{"compound": "V2Ta3B6", "space_group": "Cmmm, no. 65", "method": "r²SCAN", "remark": "metallic, and in good metals electrons carry most of the heat", "bulk over shear modulus": 1.27, "longitudinal sound speed [km/s]": 7.50, "transverse sound speed [km/s]": 4.65, "mean sound speed [km/s]": 5.12, "Debye temperature [K]": 711, "minimum lattice thermal conductivity [W/(m K)]": 2.0}
{"compound": "Sm-type holmium", "method": "r²SCAN", "remark": "metallic, and in good metals electrons carry most of the heat", "bulk over shear modulus": 1.45, "longitudinal sound speed [km/s]": 3.07, "transverse sound speed [km/s]": 1.84, "mean sound speed [km/s]": 2.03, "Debye temperature [K]": 192, "minimum lattice thermal conductivity [W/(m K)]": 0.38, "experiment": "Ho (P63/mmc): longitudinal speed of sound = 3.04 km/s (298 K), transverse speed of sound = 1740 m/s; Ho (hexagonal close-packed, P63/mmc): Debye temperature = 161 K"}
{"compound": "Ni3Tb2B6", "space_group": "Cmmm, no. 65", "method": "r²SCAN", "remark": "metallic, and in good metals electrons carry most of the heat", "bulk over shear modulus": 1.34, "longitudinal sound speed [km/s]": 7.00, "transverse sound speed [km/s]": 4.28, "mean sound speed [km/s]": 4.72, "Debye temperature [K]": 642, "minimum lattice thermal conductivity [W/(m K)]": 1.8}
{"compound": "SnCuDy", "space_group": "P6_3mc, no. 186", "method": "r²SCAN", "remark": "metallic, and in good metals electrons carry most of the heat", "bulk over shear modulus": 1.46, "longitudinal sound speed [km/s]": 4.28, "transverse sound speed [km/s]": 2.57, "mean sound speed [km/s]": 2.84, "Debye temperature [K]": 305, "minimum lattice thermal conductivity [W/(m K)]": 0.68}
{"compound": "Pd8Ge2Te", "space_group": "C2/m, no. 12", "method": "r²SCAN", "remark": "metallic, and in good metals electrons carry most of the heat", "bulk over shear modulus": 3.83, "longitudinal sound speed [km/s]": 4.22, "transverse sound speed [km/s]": 1.86, "mean sound speed [km/s]": 2.10, "Debye temperature [K]": 248, "minimum lattice thermal conductivity [W/(m K)]": 0.70}
{"compound": "Mg2ScCSb", "space_group": "P4/mmm, no. 123", "method": "r²SCAN", "remark": "metallic, and in good metals electrons carry most of the heat", "bulk over shear modulus": 1.21, "longitudinal sound speed [km/s]": 6.61, "transverse sound speed [km/s]": 4.15, "mean sound speed [km/s]": 4.57, "Debye temperature [K]": 522, "minimum lattice thermal conductivity [W/(m K)]": 1.2}
{"compound": "Ga6PtNi", "space_group": "C2/m, no. 12", "method": "r²SCAN", "remark": "metallic, and in good metals electrons carry most of the heat", "bulk over shear modulus": 3.00, "longitudinal sound speed [km/s]": 3.81, "transverse sound speed [km/s]": 1.83, "mean sound speed [km/s]": 2.06, "Debye temperature [K]": 239, "minimum lattice thermal conductivity [W/(m K)]": 0.63}
{"compound": "InNb6Ti", "space_group": "Pm-3, no. 200", "method": "r²SCAN", "remark": "metallic, and in good metals electrons carry most of the heat", "bulk over shear modulus": 3.18, "longitudinal sound speed [km/s]": 5.32, "transverse sound speed [km/s]": 2.50, "mean sound speed [km/s]": 2.82, "Debye temperature [K]": 318, "minimum lattice thermal conductivity [W/(m K)]": 0.83}